| Crystal | Symmetry | System | Functional | Remark | Result |
|---|---|---|---|---|---|
| monoclinic ZrO2 | P21/c, monoclinic | Zr-site Ge, dopant-favourable growth limit, (Δμ_Ge, Δμ_Zr) = (-3.38, -9.04) eV with respect to the elements | r2SCAN with HSE06 band edges | not checked against measurements | formation energy E_f of the defect with charge +2 for a Fermi level at the top of the valence band -0.22 eV; formation energy E_f of the defect with charge 0 for a Fermi level at the top of the valence band 1.42 eV; formation energy E_f of the defect with charge -1 for a Fermi level at the top of the valence band 5.39 eV; formation energy E_f of the defect with charge -2 for a Fermi level at the top of the valence band 8.90 eV; defect formation enthalpy with the Fermi energy at midgap 1.42 eV |
| 4H-SiC | P63mc | Ag on Si's site, on the 2b site with 4 C neighbours at a mean 1.89 Å, with the pure elements as reservoirs | HSE06 | not checked against measurements | formation energy E_f of the defect with charge -3 for a Fermi level at the top of the valence band 13.22 eV |
| 2H-WS2 | - | Mn at an interstitial site, growth conditions chosen to minimise the dopant's formation energy, Mn chemical potential -0.96 eV referenced to the element | r2SCAN+rVV10 with HSE06 band edges | a lower state may be missing; not checked against measurements | formation energy E_f of the defect with charge +2 for a Fermi level at the top of the valence band 0.86 eV; formation energy E_f of the defect with charge +1 for a Fermi level at the top of the valence band 1.85 eV; formation energy E_f of the defect with charge 0 for a Fermi level at the top of the valence band 3.02 eV; formation energy E_f of the defect with charge -2 for a Fermi level at the top of the valence band 6.29 eV; formation energy E_f of the defect with charge -3 for a Fermi level at the top of the valence band 8.21 eV; defect formation enthalpy with the Fermi energy at midgap 2.44 eV |
| diamond cubic Si | Fd-3m, cubic | substitutional K, Δμi = 0 for all elements, relative to the elemental phases | HSE06 | not converged with the cell's size; not checked against measurements | formation energy E_f of the defect with charge -1 for a Fermi level at the top of the valence band 5.99 eV |